Calculated properties

At the RPBE//rev-vdW-DF2 level, the reaction CHC* + O* → C2* + OH* on Ru(0001) shows a reaction barrier referenced to the separately adsorbed reactants of 2.10 eV. According to optB88-vdW//rev-vdW-DF2, the reaction MoH2Cp2* + H* → MoH2(Cp)* + CpH* on Mo(110) precovered with 4.6 H per nm² (supercell area of 1.75 nm²) (remark: the same calculation in rev-vdW-DF2 missed its lab check on clean surfaces' barriers; the barrier may be too low, as DFT didn't follow the whole path; DFT didn't follow the whole path) has a reaction barrier referenced to the separately adsorbed reactants of 1.12 eV.